First-principles data

Within B3LYP-D4/C-PCM with 12 explicit outer waters, the aqueous [Ru(C10H12N2O8)(H2O)]²⁻ ion (octahedral, singlet, ligand bound by 2 amine N and 3 carboxyl O; ligand, in any protonation state: ethylenediaminetetraacetate) is found to have a mean ruthenium–amine nitrogen bond length of 2.109 angstrom, an average distance from ruthenium to the coordinated carboxyl oxygen of 2.110 angstrom, an average ruthenium–water bond length of 2.181 angstrom, a number of hydrogen bonds accepted from the solute by outer-shell water molecules of 1 and a total number of HBs accepted from the outer solvating waters of 10.